crystal & symmetry & system & theory & remark & theoretical E$_{gap}$ [eV] & experiment \\
\hline
Ba$_{8}$P$_{4}$OH$_{2}$ & I4/mmm, no. 139 & in the unit cell of Ba$_{8}$As$_{4}$OH$_{2}$ & HSE & - & 1.31 & - \\
ordered Ge$_{0.25}$Si$_{0.75}$O$_{2}$ & R3m, no. 160 & - & HSE & - & 6.64 & - \\
InSe & - & sheet, +2% biaxial strain in its plane & LDA & - & 0.92 & - \\
2H-InCuO$_{2}$ & - & - & TPSS & - & 0.40 & - \\
Ge3SiO8 & R-3 & -3% biaxial strain in the (10-10) plane & HSE06@PBE & - & 4.05 & - \\
beta-AlLiO$_{2}$ & - & in the unit cell of LiGaO$_{2}$ & r2SCAN0 & - & 7.58 & - \\
TaMg$_{4}$Ca & P$\bar{6}$m2, no. 187 & in the unit cell of CaMg$_{4}$Hf & revPBE & - & 0.00 & - \\
ZnBeSeTe & P3m1, no. 156 & +3% (0001) biaxial strain, out-of-plane dimension fixed & GGA-PBEsol & - & 1.21 & - \\
Zn$_{2}$SnO$_{3}$ & Imm2, no. 44 & - & GGA-PBE & - & 0.44 & - \\
Al$_{3}$B$_{5}$N$_{8}$ & Cm, no. 8 & [100] axis strained uniaxially by +1% & HSE06@PBE & - & 4.70 & - \\
Al$_{2}$Co & Cmmm, no. 65 & pressure: 15 GPa & r²SCAN & - & 0.00 & - \\
SnPSe$_{3}$ & P2$_{1}$/c, no. 14 & [100] axis strained uniaxially by -1% & LDA & - & 0.97 & unstrained SnPSe3 (P21/c): band gap = 1.73 eV (single crystal) \\
CuMg$_{2}$ & Fddd, no. 70 & +2% strain along the [010] axis, no transverse cell relaxation & r²SCAN & - & 0.00 & unstrained CuMg2 (Fddd): band gap = 0 eV (metallic, no gap) \\
GaInO$_{3}$ & Cm, no. 8 & [010] axis strained uniaxially by -1% & GGA-PBE & - & 1.13 & unstrained GaInO3 (β-Ga2O3 type, C2/m): band gap = 3.3 eV (approximate) \\
orthorhombic TiBaO$_{3}$ & - & (010) biaxial strain, ε = -3% & HSEsol & - & 3.67 & unstrained TiBaO3 (P4mm): band gap = 3.05 eV (approximate value) \\
ordered In$_{0.5}$Ga$_{0.5}$AlO$_{3}$ & R3, no. 146 & - & PBE0@PBE & - & 5.38 & - \\
geikielite (TiMgO$_{3}$) & R$\bar{3}$, no. 148 & - & HSE & - & 5.24 & band gap = 3.7 eV (geikielite) \\
ordered ZnS$_{0.5}$Se$_{0.5}$ & P3m1, no. 156 & (0001) biaxial strain, ε = -1.2% & HSE06@PBE & - & 2.56 & - \\
Pb2SbNbO6 & Amm2 & +2.4% biaxial strain in the (001) plane, other dimensions held & HSE06@PBE & - & 1.50 & - \\
MnKAs & P4/nmm, no. 129 & - & r²SCAN & - & 0.97 & - \\
BaHfTi2O7 & Imma & at 16 GPa & r²SCAN & - & 3.12 & - \\
Ag$_{3}$LiH$_{4}$F$_{8}$ & R$\bar{3}$m, no. 166 & pressure: 3 GPa & PBE0@PBE & - & 4.64 & - \\
B$_{3}$AlN$_{4}$ & P$\bar{4}$3m, no. 215 & - & LDA & - & 3.52 & - \\
ordered SnS$_{0.5}$Se$_{0.5}$ & R$\bar{3}$m, no. 166 & - & HSE06@PBE & doubtful: the step to a band edge, which was taken from another method's bands, may not hold here & 0.00 & - \\